Calculated properties

## Co3PtNi2Cu2Al8 (I4mm)
DFT-PBEsol results
magnetic moment per atom: 0.09 μ_B/atom

## Mn5BeTe6 (Cm)
DFT (LDA) results
remark: not the ground state
magnetic moment per atom: 2.05 μ_B/atom

## Co3Ge2 (R-3m), (10-11) surface, 12.5 Å film
DFT-PBEsol results
magnetic moment per atom: 0.25 μ_B/atom

## FeBi2 (I4/mcm), (101) facet, 6.5 Å thick film
HSE12 results
magnetic moment per atom: 1.09 μ_B/atom

## CoSb2O3Br2 (P-1)
HISS results
remark: not the ground state
magnetic moment per atom: 0.38 μ_B/atom

## Ti5TaCo6, (010) thin film, ~12 Å thick ({110} of the parent cubic lattice)
MS-B86bl results
remark: doubtful
magnetic moment per atom: 0.31 μ_B/atom

## GdPdSb, (10-10) film, about 8 Å thick, with Au for the outermost Pd
LDA+U results
magnetic moment per atom: 2.42 μ_B/atom

## MgMnAu2, (110) film, about 9 Å thick
DFT-PBEsol results
magnetic moment per atom: 1.03 μ_B/atom

## CrGeO4 (I4_1md), (110) facet, 8.8 Å thick film
N12 results
magnetic moment per atom: 0.33 μ_B/atom

## In2V2O7 (C2/m)
DFT (r2SCAN) results
magnetic moment per atom: 0.18 μ_B/atom

## NiV2Se4, (010) thin film, thickness ~8 Å, Te replacing the outermost Se atoms
optPBE-vdW results
magnetic moment per atom: 0.18 μ_B/atom

## Hf2VS3Se3 (Cm)
rVV10 results
magnetic moment per atom: 0.12 μ_B/atom

## FeRhPd (P4/nmm), (110) surface, 5.7 Å film
HSE12 results
magnetic moment per atom: 1.66 μ_B/atom

## Pt2Ni5 (C2/m), (100) facet, 4.0 Å thick film
DFT-PBEsol results
magnetic moment per atom: 0.72 μ_B/atom

## MgMn2Rh3 (P4/mmm)
DFT (r2SCAN) results
magnetic moment per atom: 1.35 μ_B/atom

## Fe2PtNi (I-4m2), (100) facet, 3.7 Å thick film
vdW-DF2 results
magnetic moment per atom: 1.79 μ_B/atom

## FePd5 (Cmmm), (010) surface, 5.7 Å film
hybrid DFT (HSE06) results
magnetic moment per atom: 0.94 μ_B/atom

## tolbachite (copper(II) chloride), two-dimensional structure, 3-layer slab
rev-vdW-DF2 results
magnetic moment per atom: 0.31 μ_B/atom

## Ti4CrWGa4 (P4/m)
DFT-PBEsol results
magnetic moment per atom: 0.23 μ_B/atom

## Co4Ni, (110) thin film, ~8 Å thick ({210} of the parent cubic lattice)
DFT-PBEsol results
magnetic moment per atom: 1.51 μ_B/atom

## Ag3Co3Al2 (Pm)
HSEsol results
magnetic moment per atom: 0.61 μ_B/atom

## YTi2Ir2, (100) film, about 8 Å thick (on the ordered crystal's own axes), with Rh for the outermost Ir
hybrid DFT (HSE06) results
magnetic moment per atom: 0.24 μ_B/atom

## FeCoPtNi (R3m), (11-20) facet, 7.8 Å thick film
DFT-PBEsol results
magnetic moment per atom: 1.39 μ_B/atom

## Cu2Sb-type MnAlGe (P4/nmm), (100) surface, 5.8 Å film
DFT-PBEsol results
magnetic moment per atom: 0.77 μ_B/atom

## MgVN2 (R-3m), (10-10) facet, 6.7 Å thick film
hybrid DFT (HSE06) results
magnetic moment per atom: 0.25 μ_B/atom

## Cu2MgZnP4O14 (C2)
DFT (r2SCAN) results
remark: doubtful: two programs disagree under PBEsol
magnetic moment per atom: 0.09 μ_B/atom

## Rb2LiCrI6 (P-3m1), (10-10) facet, 20.5 Å thick film
DFT (LDA) results
magnetic moment per atom: 0.30 μ_B/atom

## In2VO5 (Cmcm), (001) facet, 5.1 Å thick film
DFT-PBEsol results
magnetic moment per atom: 0.07 μ_B/atom

## InMnF3 (Ama2), (100) facet, 8.1 Å thick film
HSEsol results
remark: not the ground state
magnetic moment per atom: 1.00 μ_B/atom

## Ni5Si (C2/m)
DFT (r2SCAN) results
magnetic moment per atom: 0.26 μ_B/atom

## EuZnSbF, (100) film, about 8 Å thick
hybrid DFT (HSE06) results
magnetic moment per atom: 1.75 μ_B/atom

## MgCo3Al2, (110) film, about 8 Å thick, with Ga for the outermost Al
DFT (r2SCAN) results
magnetic moment per atom: 0.67 μ_B/atom